DFT results

formula; symmetry; system; method; remark; E_sol (no ZPE) [eV]; heat of solution with the ZPE correction calculated in r2SCAN [eV]
IrAl; Pm-3m; Br trapped at a vacancy of Al, Br next to 8 Ir and 6 Al, including the vacancy's formation, Br taken from HBr with release of H2, removed Al referred to the pure element; PBEsol on rescaled r²SCAN geometries; "not checked against measurements; the real crystal is probably full of vacancies, unlike this ideal one"; 6.49; 6.49